{"formula": "hydroxylated bixbyite In2O3(111), with 3.4 bridging OH per nm²", "case": "surface In atom (bonded to 5 O; 1.5 Å below the adsorbate-free surface's top heavy atom) beside the adsorbed product of the step O-H* + MgCp2 → O-Mg(C5H5)* + CpH, coverage 0.56 per nm²", "xc": "r²SCAN on r²SCAN+rVV10 geometries", "remark": "the product may have lower forms", "ground-state Bader charge of In [e]": 1.88, "Bader charge on core-ionised In, counting the hole's positive charge [e]": 2.27}